Calculated properties

When As on Si's site next to a vacancy of Ge in zinc-blende SiGe (F-43m) (an ordered alloy) is calculated with HSE06 (remark: As_Si–v_Ge(0) can rearrange into a lower defect; v_Ge(-1) can rearrange into a lower defect), the pair binding energy for (As_Si–V_Ge) (q = 0) from As_Si (q = +1) + V_Ge (q = -1) (> 0 is attractive) is 1.29 eV.

When S on O's site in β-Li3PO4 (Pmn21) (site 4b at 0.21 0.69 0.4, in the growth that favours it most) is calculated with r²SCAN with HSE06 band edges, the formation energy (EF = Eg/2) is 0.99 eV.

When the (210) surface of MgO (Fm-3m) (ending in half a plane of MgO over MgO) is calculated with r2SCAN, the specific surface energy is 1.89 J/m². Measurements on MgO (Fm-3m) find a surface energy of 1.2 J/m² (experimental).

When the (001) surface of Nb2Cr2C3 (C2/m) (ending in Cr over C) is calculated with r2SCAN, the isotropic part of the surface stress tensor (positive for tension) is 1.1 N/m.

When a random solid solution of NbNi0.75Cr0.25P (Pnma) is calculated with r2SCAN, the ΔEf is -0.85 eV atom⁻¹.

We ran r2SCAN on the (100) surface of Mn2Ga2Ge (C2/m) (ending in Ge over MnGa and, on the other side, ending in MnGa over MnGa) and found that its surface energy γ̄ (mean of top and bottom surfaces) is 1.14 J/m² and its tensile surface stress averaged over both faces and all in-plane directions is -0.4 N/m.

When a random alloy of Ru0.5Mn0.5Si (P213) is calculated with r2SCAN, the ⟨dNN(Ru–Ru)⟩ is 2.91 Å, the average nearest-neighbor distance d(Ru–Mn) is 2.87 Å, the average nearest-neighbor distance d(Ru–Si) is 2.50 Å, the ⟨dNN(Mn–Mn)⟩ is 2.81 Å and the average nearest-neighbor distance d(Mn–Si) is 2.51 Å.

When antisite germanium on the calcium sublattice (Ge_Ca) in CaGeO3 (P-1) (lattice site 2i, frac. coords [0.07, 0.43, 0.17]) is calculated with HSE06 (remark: further charges may be stable), the ε(2+/0) − Ev is 3.31 eV and the Ec − ε(2+/0) is 1.92 eV.

We ran r2SCAN on EuCuP (P6_3/mmc) and found that its ΔEf is -1.03 eV atom⁻¹.

When a tin dopant on a bismuth site (Sn_Bi) in BiIn3S4 (Cc) (under the most favorable growth conditions for the defect) is calculated with r²SCAN+rVV10 with HSE06 band edges, the formation energy (EF = Eg/2) is -0.08 eV.

When the (0 0 1) facet of ordered Cd0.2Zn0.8Se (I-4m2) (terminated by half a plane of Zn, with Se, Zn, Se, Zn, Se and Zn beneath and, on the other side, terminated by half a plane of Zn, with Se and Cd beneath) is calculated with r2SCAN, the surface energy γ̄ (mean of top and bottom surfaces) is 0.55 J/m² and the tensile surface stress averaged over both faces and all in-plane directions is -0.2 N/m.

We ran r2SCAN on the (001) surface of K4(H6TeO6)(P4O12)·2H2O (C2/c) (ending in 2 H over HO2 (out of KH2O3), O and Te, from the bulk band edges) and found that its E_vac − E_VBM is 6.87 eV.